Within r2SCAN+rVV10, the reaction O-H* + Mn(iPr-amd)2 → O-Mn(iPr-amd)* + HiPr-amd (first ligand exchange; iPr-amd = N,N'-diisopropylacetamidinato) on hydroxylated monoclinic HfO2(-111), with 2.3 terminal OH and 2.3 bridging OH per nm² (1.31 nm² cell) (remark: this method missed its lab check on barriers; a barrierless path may exist; crowded by its periodic images) is found to have a transition-state energy relative to the adsorbed state of 0.41 eV, an energy of the transition state above the separated reactants of -1.65 eV and a ΔE‡_rev (adsorbed products) of 0.40 eV.

Within HSE06-D3(BJ)//r2SCAN+rVV10, the etch step (*Si)SiCl3 + *Si-Cl → *Si-*Si + SiCl4(g), where the two that stay were already bonded before the step (SiCl4 leaving, with a neighbour's Cl; once the site has reacted with 2 Cl2; Ge in place of one of the site's Si neighbours) on mono-Cl-terminated Si(100)-(2×1) (one Cl bonded to each dimer atom) (1.18 nm² slab cell) (remark: r2SCAN+rVV10 missed its lab check on barriers; includes the strain of a crowded layer; other bonds change too) is found to have an activation energy from an intermediate of 0.69 eV and a barrier for the reverse step, starting from the adsorbed products of 1.47 eV.

Within rev-vdW-DF2//r2SCAN+rVV10, the reaction O-SiMe2(OMe)* + H2O → O-SiMe2(OH)* + MeOH (co-reactant's ligand exchange; following O-H* + SiMe2(OMe)2 → O-SiMe2(OMe)* + MeOH; the grafted Si is bonded to one O of the surface) on α-cristobalite SiO2(101) slab with 4.9 single Si–OH groups per square nanometer of surface (A_cell = 1.63 nm²) (remark: r2SCAN+rVV10 missed its lab check on barriers; a higher saddle may lie on the way) is found to have a transition-state energy above the adsorbed reactants of 1.25 eV, a ΔE_TS (vs. separated reactants) of 0.51 eV and a ΔE‡_rev (adsorbed products → TS) of 1.31 eV.

The reaction O-H* + TiCl4 → O-TiCl3* + HCl (first ligand exchange) on chlorinated α-Al2O3(0001) with surface densities of 5.1 nm⁻² terminal Cl and 5.1 nm⁻² bridging OH (A_cell = 1.37 nm²) was studied in r2SCAN+rVV10 (remark: this method missed its lab check on barriers), where its transition-state energy above the adsorbed reactants equals 2.05 eV, its ΔE_TS (vs. separated reactants) equals 1.79 eV, its ΔE‡_rev (from an intermediate) equals 0.27 eV and its effective activation barrier E_eff (maximum height of any state above any preceding state, desorption included) equals 2.05 eV.

The reaction W-O + NH3 → W-NH2 + H-O of one molecule with one W-O bond in non-crystalline WO3 (one site chosen for a low-lying TS, d(W–O) = 1.94 Å, ∠W–O–W = 105°, 5 O on the attacked W, 2 W on the leaving O) was studied in PBE0-D3(BJ) on r2SCAN+rVV10 geometries (remark: barely checked against measurements; a learned potential made the glass; other bonds change too; its cells are open ones, with large voids; probably about 0.2 eV too low, to judge by coupled cluster on molecules; the search is unsure in glasses with a metal), where its transition-state energy above the molecule's lowest state beside the bond equals 0.90 eV.

The reaction GeCl3* → GeCl2* + Cl* (decomposition of an adsorbed fragment; the group's Cl moves to a surface Ge atom that is two bonds from its site, and its Ge atom bonds to a surface Ge atom that is two bonds from its site) at the two atoms of one dimer (Ge-GeCl3 and Ge-Cl) on otherwise bare Ge(001)-(2×1) (in-plane supercell area 2.56 nm²) was studied in RPBE//r2SCAN+rVV10 (remark: r2SCAN+rVV10 missed its lab check on barriers; a higher saddle may lie on the way; a state with two lone dangling bonds may have a lower, spin-polarized form; other bonds change too), where its forward reaction barrier, E_a,fwd equals 0.74 eV and its barrier for the reverse reaction equals 0.60 eV.

Within rev-vdW-DF2//r2SCAN+rVV10, the ligand transfer F* + Al(CH3)3 → CH3* + AlF(CH3)2, which hands CH3 to a top Zr atom (originally bonded to 6 F; already with 1 CH3 in place of as many F) on (100) surface of β-ZrF4 (1.54 nm² slab cell) (remark: r2SCAN+rVV10 missed its lab check on barriers; a lower path may exist) is found to have a ΔE‡ relative to the adsorbed state of 0.53 eV, a ΔE_TS (relative to the separated reactants) of -0.33 eV and a barrier for the reverse step, starting from the adsorbed products of 0.10 eV.

Within RPBE//r2SCAN+rVV10, the etch step (*C)3CH + NF2(g) → (*C)3C• + NHF2(g) (NF2• taking H) on fully H-terminated diamond(111) (1 ML, one H per top-layer C) (A_cell = 0.88 nm²) (remark: r2SCAN+rVV10 missed its lab check on barriers; a state is metallic, and so sensitive to the k-mesh; semilocal DFT tends to lower or remove radicals' barriers) is found to have an intrinsic activation barrier (referenced to the adsorbed reactants) of 1.09 eV and a ΔE_overall (maximum of later-state minus earlier-state energy, incl. desorption) of 1.10 eV.

The reaction H* + H* → H2(g) (recombinative desorption) at two top atoms that face each other across a trough (Si-H and Ge-H) on hydrogen-covered silicon (110) surface (in-plane supercell area 1.25 nm²) was studied in r2SCAN+rVV10 (remark: this method missed its lab check on barriers), where its forward reaction barrier, E_a,fwd equals 2.10 eV and its ΔE‡_rev (adsorbed products) equals 0.11 eV.

Within ωB97M-V//r2SCAN+rVV10, the reaction MeOH → OMe* + H* (dissociative adsorption) on InP(110) clean surface (in-plane supercell area 1.47 nm²) (remark: r2SCAN+rVV10 missed its lab check on barriers) is found to have a transition-state energy relative to the adsorbed state of 1.67 eV, an energy of the transition state above the separated reactants of 0.65 eV and a barrier for the reverse reaction of 1.12 eV.

Within HSE06-D3(BJ)//r2SCAN+rVV10, the etch step (*N)2(*NH)HfF + HF(g) → (*N)2HfF2···*NH2 (HF adding across the Hf-N back bond (to *NH); Hf in place of the reacting Si atom; the site also has a dative bond to *NH) on β-Si3N4(0001) with 6.0 NH2 and 6.0 NH per nm² (1.50 nm² cell) (remark: r2SCAN+rVV10 missed its lab check on barriers) is found to have an intrinsic activation barrier (referenced to the adsorbed reactants) of 0.68 eV, a ΔE_TS vs. isolated reactants of -0.02 eV, a reverse activation barrier of 1.51 eV and an overall energy barrier (largest rise from any state to a later one) of 0.68 eV.

The reaction Si-O + NH3 → Si-NH2 + H-O of one molecule with one Si-O bond in non-crystalline Hf2Si2O5N2 (bond with min. E_TS among those tested) was studied in PBE0-D3(BJ) on r2SCAN+rVV10 geometries (remark: barely checked against measurements; a learned potential made the glass; probably about 0.2 eV too low, to judge by coupled cluster on molecules; the search is unsure in glasses with a metal; includes the molecule's move from another atom, where it may react more easily), where its transition-state energy above the molecule's lowest state beside the bond equals 1.88 eV.

The etch step *Ga + *NH2 + HCl(g) → *Ga-Cl + NH3(g) (HCl turning NH2 into NH3) on GaN(0001) with 75% of the surface Ga atoms terminated by NH2 and 25% by NH3 (1.05 nm² slab cell) was studied in HSE06-D3(BJ)//r2SCAN+rVV10 (remark: not checked against measurements; a higher saddle may lie on the way; the polar slab has an unscreened field; the saddle covers only a later part of the step; the saddle may be that of another motion), where its E_a from the initial state of the path equals 1.21 eV and its ΔE_TS (relative to the separated reactants) equals 0.28 eV.

The reaction N2H4 → NH2* + NH2* (dissociative adsorption) on unpassivated Al(111) surface (in-plane supercell area 1.10 nm²) was studied in RPBE//r2SCAN+rVV10 (remark: r2SCAN+rVV10 missed its lab check on barriers; a structure isn't fully relaxed), where its transition-state energy relative to the adsorbed state equals 0.59 eV, its energy of the transition state above the separated reactants equals 0.22 eV and its barrier for the reverse reaction equals 1.96 eV.

The ligand transfer F* + SiBr4 → Br* + SiFBr3, which hands Br to a top Sc atom (originally bonded to 5 F) on ScF3(100) at its fivefold site (1.62 nm² slab cell) was studied in RPBE//r2SCAN+rVV10 (remark: r2SCAN+rVV10 missed its lab check on barriers), where its ΔE‡ relative to the adsorbed state equals 0.60 eV, its ΔE_TS (relative to the separated reactants) equals 0.89 eV and its barrier for the reverse step, starting from the adsorbed products equals 0.45 eV.

The reaction ZnEt* → Zn* + Et* (further dissociation; following ZnEt2 → ZnEt* + Et*; the grafted Zn is bonded to three Co of the surface) on bare Co(0001) (0.84 nm² cell) was studied in RPBE//r2SCAN+rVV10 (remark: not checked against measurements), where its forward reaction barrier, E_a,fwd equals 1.19 eV and its barrier for the reverse reaction equals 0.42 eV.